With RPBE, we obtain for diffusion of the pair of substitutional Al and a vacancy on Si sites along the (211) twin boundary in C11b MoSi2 (remark: not checked against measurements) an E_segr vs the same defect in bulk MoSi2 (<0 = bound) of -1.22 eV.